Compound & Case & Theory & Remark & Result \\
\hline
the reaction CFO* → CO* + F* on Co(0001) & - & harmonic transition-state theory on RPBE//rev-vdW-DF2 & - & 200 °C forward rate constant, log10(k/s⁻¹) 10.2; 300 °C forward rate constant, log10(k/s⁻¹) 10.7; 400 °C forward rate constant, log10(k/s⁻¹) 11.1; log10 of the backward rate constant in site⁻¹ s⁻¹ at 300 °C and unit coverages -1.0 \\
elementary step SiH$_3$SiH$_2$SiH$_2$* + * → SiH$_2$SiH$_2$* + SiH$_3$* on tetragonal MoSi$_2$(112) with Si termination & - & harmonic transition-state theory on r2SCAN+rVV10//rev-vdW-DF2 & the same calculation in rev-vdW-DF2 missed its lab check on barriers & 200 °C forward rate constant, log10(k/s⁻¹) 3.2; 300 °C forward rate constant, log10(k/s⁻¹) 4.8; 400 °C forward rate constant, log10(k/s⁻¹) 5.9; log10 of the backward rate constant in site⁻¹ s⁻¹ at 300 °C and unit coverages -3.2 \\
AlH$_3$(N(CH$_3$)$_3$)* → AlH$_2$(N(CH$_3$)$_3$)* + H* on Ir(111) & - & harmonic transition-state theory on rev-vdW-DF2 & this method missed its lab check on barriers; it probably has a faster way to split & 200 °C forward rate constant, log10(k/s⁻¹) 12.3; 300 °C forward rate constant, log10(k/s⁻¹) 12.5; 400 °C forward rate constant, log10(k/s⁻¹) 12.6; log10 of the backward rate constant in site⁻¹ s⁻¹ at 300 °C and unit coverages 11.5; common logarithm of the reaction probability per molecule striking the surface from the gas at 300 °C 0.0 \\
the reaction Ru(MeCp)* + H* → Ru* + MeCpH* on Ru(0001) & MeCpH: 1-methylcyclopentadiene & harmonic transition-state theory on rev-vdW-DF2 & this method missed its lab check on barriers; the path may rise further; only an estimate, as no saddle converged & log10 k$_{fwd}$ (s⁻¹ per site, unit coverages) at 200 °C -3.7; log10 k$_{fwd}$ (s⁻¹ per site, unit coverages) at 300 °C -1.2; log10 k$_{fwd}$ (s⁻¹ per site, unit coverages) at 400 °C 0.5; log10 of the backward rate constant in site⁻¹ s⁻¹ at 300 °C and unit coverages 6.7 \\
reaction CHC* → CH* + C* on Si-terminated HfSi(210) (axes b < c < a) & - & harmonic transition-state theory on optB88-vdW//rev-vdW-DF2 & the same calculation in rev-vdW-DF2 missed its lab check on barriers; the surface itself rearranges & 200 °C forward rate constant, log10(k/s⁻¹) -1.8; 300 °C forward rate constant, log10(k/s⁻¹) 0.8; 400 °C forward rate constant, log10(k/s⁻¹) 2.7; log10 of the backward rate constant in site⁻¹ s⁻¹ at 300 °C and unit coverages 3.5 \\
the reaction CH2OH* → HCHO* + H* on Si-terminated CoSi2(111) & - & harmonic transition-state theory on rev-vdW-DF2 & this method missed its lab check on barriers & 200 °C forward rate constant, log10(k/s⁻¹) 5.8; 300 °C forward rate constant, log10(k/s⁻¹) 6.9; 400 °C forward rate constant, log10(k/s⁻¹) 7.7; log10 of the backward rate constant in site⁻¹ s⁻¹ at 300 °C and unit coverages 3.8 \\
the reaction PtO(acac)* → Pt(acac)* + O* on Pt(111) & acac: acetylacetonate & harmonic transition-state theory on rev-vdW-DF2 & this method missed its lab check on barriers & 200 °C forward rate constant, log10(k/s⁻¹) 6.9; 300 °C forward rate constant, log10(k/s⁻¹) 8.1; 400 °C forward rate constant, log10(k/s⁻¹) 9.0; log10 of the backward rate constant in site⁻¹ s⁻¹ at 300 °C and unit coverages 6.8 \\
the reaction Al(N(CH3)2)3* → Al(N(CH3)2)2* + N(CH3)2* on Al-terminated θ-CuAl2(001) & - & harmonic transition-state theory on RPBE//rev-vdW-DF2 & - & 200 °C forward rate constant, log10(k/s⁻¹) 7.3; 300 °C forward rate constant, log10(k/s⁻¹) 8.4; 400 °C forward rate constant, log10(k/s⁻¹) 9.1; log10 of the backward rate constant in site⁻¹ s⁻¹ at 300 °C and unit coverages 8.7; common logarithm of the reaction probability per molecule striking the surface from the gas at 300 °C -2.0 \\